Simulation summary

crystal & case & theory & result \\
\hline
TS of the protolysis Pt(CH$_{2}$CHCH$_{2}$)$_{2}$(g) + HBr(g) → Pt(CH$_{2}$CHCH$_{2}$)Br(g) + CH$_{3}$CHCH$_{2}$(g) & singlet path & ωB97X-D3(BJ) & Pt-C distance (breaking bond) 2.13 Å; Pt-C Mayer bond order (breaking bond) 1.46; H-Br distance (breaking bond) 1.92 Å; H-Br Mayer bond order (breaking bond) 0.41; Pt-Br distance (forming bond) 3.30 Å; Pt-Br Mayer bond order (forming bond) 0.13 \\
gas-phase reaction Pt(CH$_{3}$)$_{2}$(cod) + SiH$_{2}$I$_{2}$ → Pt(CH$_{3}$)I(cod) + SiH$_{2}$ICH$_{3}$ & cod: 1,5-cyclooctadiene & ωB97X-D3(BJ) & Pt-C distance (reacting bond in the first reactant) 2.06 Å; Pt-C Mayer bond order (reacting bond in the first reactant) 0.93; Hirshfeld charge on the Pt in the first reactant 0.36 e; Si-I distance (reacting bond in the second reactant) 2.41 Å; Si-I Mayer bond order (reacting bond in the second reactant) 1.18; Hirshfeld charge on the Si in the second reactant 0.24 e \\